monoclinic ZrO2 (P21/c), Nb substituting for Zr paired with a missing O atom (Nb_Zr–v_O), charge 0, spin 1/2, on the O site with 4 Zr at a mean 2.21 Å, about C1 symmetry, nucleus: Zr with 7 O at 2.05 to 2.28 Å, 3.41 Å from the atom with the most spin; r2SCAN on HSE06 geometries (remark: not checked against measurements); ⁹¹Zr quadrupole coupling constant C_Q: -23.3 MHz
ZrHfO4 (Pc), Rh substituting for Hf (Rh_Hf), polar orthorhombic phase, Hf and Zr in alternate (001) planes, charge +1, spin 1, about C1 symmetry, nucleus: Zr with 7 O at 2.06 to 2.28 Å, 3.64 Å from the atom with the most spin; DD-PBE0 on HSE06 geometries (remark: not checked against measurements; the sign means little, as η is near 1); ⁹¹Zr quadrupole coupling constant C_Q: 16.1 MHz